First-principles data

polar-face SiO2/4H-SiC structure with one Si atom near the interface replaced by V, C-coordinated site (CN = 4) in 4H-SiC, d = 1.3 Å from interface 2, (000-1) C face in contact with SiO2 by TASK (remark: one site in one model; a metastable level in HSE06; includes a wider rearrangement of the stack; not converged with the cell's size) → (-1/-2) charge transition level above the VBM of 4H-SiC 2.85 eV